Computed values

hexagonal Zn6Sr2Si3 (space group P-62m) by r2SCAN => main component Vzz of the EFG tensor at Sr -0.23 ×10²¹ V/m², EFG asymmetry (Sr) 0.00, Sr quadrupolar coupling magnitude 1.69 MHz, frequency of the uppermost Sr NQR line 0.281 MHz, main component Vzz of the EFG tensor at Si -1.69 ×10²¹ V/m², EFG asymmetry (Si) 0.09
LaPdGe2 (space group Cmcm) by r2SCAN => main component Vzz of the EFG tensor at La 3.26 ×10²¹ V/m², EFG asymmetry (La) 0.02, La quadrupolar coupling magnitude 16.2 MHz, frequency of the uppermost La NQR line 3.48 MHz
monoclinic TiPb4O6 (space group Cc) by r2SCAN => main component Vzz of the EFG tensor at Ti 3.74 ×10²¹ V/m², EFG asymmetry (Ti) 0.88, Ti quadrupolar coupling magnitude 22.4 MHz, frequency of the uppermost Ti NQR line 4.40 MHz
orthorhombic CuCeBaTeS2 (space group Cmcm) by r²SCAN+rVV10 => main component Vzz of the EFG tensor at Ba -4.75 ×10²¹ V/m², EFG asymmetry (Ba) 0.86, Ba quadrupolar coupling magnitude 27.1 MHz, frequency of the uppermost Ba NQR line 15.1 MHz, main component Vzz of the EFG tensor at Cu 1.99 ×10²¹ V/m², EFG asymmetry (Cu) 0.92
C9H12ClN3O4 (space group P-1) by r²SCAN+rVV10 => main component Vzz of the EFG tensor at Cl -3.40 ×10²¹ V/m², EFG asymmetry (Cl) 0.96, Cl quadrupolar coupling magnitude 6.72 MHz, frequency of the uppermost Cl NQR line 3.84 MHz
hexagonal AmRbO2 (space group P63/mmc) by r2SCAN => main component Vzz of the EFG tensor at Rb -10.4 ×10²¹ V/m², EFG asymmetry (Rb) 0.00, Rb quadrupolar coupling magnitude 33.5 MHz, frequency of the uppermost Rb NQR line 16.7 MHz, main component Vzz of the EFG tensor at O 1.22 ×10²¹ V/m², EFG asymmetry (O) 0.00
rhombohedral TiCr3Na3Se8 (space group R-3m) by r2SCAN => main component Vzz of the EFG tensor at Na -0.33 ×10²¹ V/m², EFG asymmetry (Na) 0.66, Na quadrupolar coupling magnitude 0.836 MHz, frequency of the uppermost Na NQR line 0.447 MHz, main component Vzz of the EFG tensor at Cr -0.83 ×10²¹ V/m², EFG asymmetry (Cr) 0.26
triclinic Cr2WV6 (space group P-1) by r2SCAN => main component Vzz of the EFG tensor at W 2.62 ×10²¹ V/m², EFG asymmetry (W) 0.88, main component Vzz of the EFG tensor at Cr -0.55 ×10²¹ V/m², EFG asymmetry (Cr) 0.93, Cr quadrupolar coupling magnitude 1.99 MHz, frequency of the uppermost Cr NQR line 1.13 MHz